Computed values

[r2SCAN + T-matrix and Boltzmann transport] 3C-SiC (space group F-43m), Cr on C's site, charge +2, 2 unpaired electrons, Cr relaxed off the site, like an interstitial beside a vacancy, no free-carrier scattering (remark: this method missed its lab check on dopants that give free carriers; the defect's scattering is probably a little low; leaves out scattering by the defect's spin or reorientation; may not be converged in the phonon mesh; rough, as it's largely extrapolated to long waves; rough, as a distortion around the defect is nearly unstable; the force constants are rough): 300 K lattice thermal conductivity at a defect density of 1E21 cm-3 = 46.5 W/m·K
[PBEsol (partly with r2SCAN force constants) + T-matrix and Boltzmann transport] beta-Ga2O3 (space group C2/m, #12), Ce replacing Ga, 1×10²⁰ cm⁻³ defects of charge +1 on octahedral gallium sites, free-carrier scattering omitted, a axis longest and b shortest (remark: the same calculation in r2SCAN missed its lab check on dopants that give free carriers; the defect's scattering is probably a little low): lattice thermal conductivity κ_lat in the [100] direction at room temperature = 9.10 W/m·K, κph (∥ b, T = 300 K) = 15.3 W/m·K, lattice thermal conductivity perpendicular to the ab plane at room temperature = 11.6 W/m·K